SiCO4 (space group C2), at 7.5 GPa
functional: PBEsol
a: 8.218 Å
cell length b: 4.832 Å
c-axis length: 6.668 Å
density: 2.612 g/cc
average nearest-neighbor distance: 1.405 Å

Tl2CrF5 (space group Cmcm)
functional: PBE+U
a: 9.383 Å
cell length b: 8.951 Å
c-axis length: 7.813 Å

zinc-blende SnGe
functional: PBEsol
a: 6.113 Å
density: 5.564 g/cc
average nearest-neighbor distance: 2.647 Å

HfWO4 (space group P4/mmm)
functional: PBEsol
a: 3.533 Å
c-axis length: 4.857 Å
density: 11.68 g/cc
average nearest-neighbor distance: 2.126 Å
shortest W nearest-neighbour distance: 2.117 Å
largest W–ligand distance in the first coordination shell: 2.117 Å

Zr2SnPtSe8, sheet, +0.8% uniaxial strain along a shortest lattice vector
functional: LDA
a: 7.408 Å
cell length b: 12.75 Å
average nearest-neighbor distance: 2.561 Å
thickness excluding van der Waals radii: 3.214 Å
shortest Pt nearest-neighbour distance: 2.502 Å
largest Pt–ligand distance in the first coordination shell: 2.543 Å

CsNa7Mn2O6 (space group C2/m)
functional: PBE+U
a: 11.46 Å
cell length b: 4.345 Å
c-axis length: 11.25 Å
β (conventional cell): 90.60 °

zinc-blende AlSb, +1% uniaxial strain along [111]
functional: PBEsol
a: 6.180 Å
density: 4.186 g/cc
average nearest-neighbor distance: 2.673 Å
shortest Sb nearest-neighbour distance: 2.673 Å
largest Sb–ligand distance in the first coordination shell: 2.685 Å
average lateral strain: -0.217 %
expt.: unstrained AlSb (F-43m): density = 4218 kg/m³ (298 K); unstrained AlSb (zincblende, F-43m): a = 6.14 Å (298 K)

VPtS4 (space group P2/m), at 0.5 GPa
functional: PBE+D3(BJ)
a: 5.081 Å
cell length b: 3.399 Å
c-axis length: 5.969 Å
density: 6.029 g/cc
average nearest-neighbor distance: 2.370 Å
shortest Pt nearest-neighbour distance: 2.380 Å

ZrTi4N5 (space group R-3m), +1% uniaxial strain along [0001]
functional: PBEsol
a: 3.017 Å
c-axis length: 37.46 Å
density: 5.949 g/cc
average nearest-neighbor distance: 2.128 Å
shortest Ti nearest-neighbour distance: 2.107 Å
largest Ti–ligand distance in the first coordination shell: 2.127 Å

HfTi3Nb2N6 (space group P3m1), at 6 GPa
functional: PBEsol
a: 3.024 Å
c-axis length: 14.97 Å
density: 8.292 g/cc
average nearest-neighbor distance: 2.134 Å
shortest Hf nearest-neighbour distance: 2.179 Å
largest Hf–ligand distance in the first coordination shell: 2.192 Å

LuYO3 (space group P3m1), -1% uniaxial strain along [11-20]
functional: PBEsol
a: 3.608 Å
c-axis length: 5.751 Å
density: 8.065 g/cc
average nearest-neighbor distance: 2.223 Å
shortest Lu nearest-neighbour distance: 2.139 Å
average lateral strain: 0.478 %

SnSi4C5 (space group Imm2), -3% biaxial strain in the (001) plane
functional: PBE
a: 3.089 Å
cell length b: 15.52 Å
c-axis length: 4.608 Å
density: 4.378 g/cc
average nearest-neighbor distance: 1.890 Å
shortest Sn nearest-neighbour distance: 2.103 Å

Fe2CoNiB2 (space group Fmm2), +1.5% biaxial strain in the (001) plane
functional: LDA
a: 4.160 Å
cell length b: 6.946 Å
c-axis length: 6.952 Å
density: 8.297 g/cc
average nearest-neighbor distance: 2.097 Å
shortest Fe nearest-neighbour distance: 2.106 Å

GaAlPSb (space group Pmm2)
functional: PBE
a: 4.137 Å
cell length b: 4.143 Å
c-axis length: 5.879 Å
density: 4.110 g/cc
average nearest-neighbor distance: 2.491 Å

La2CdMnO6 (space group R-3)
functional: PBE+U
a: 5.854 Å
c-axis length: 13.56 Å

WMoS4, sheet, +1.5% uniaxial strain in its plane, at right angles to a shortest lattice vector
functional: PBEsol
a: 3.134 Å
cell length b: 5.528 Å
average nearest-neighbor distance: 2.395 Å
thickness excluding van der Waals radii: 3.112 Å
shortest W nearest-neighbour distance: 2.397 Å
largest W–ligand distance in the first coordination shell: 2.403 Å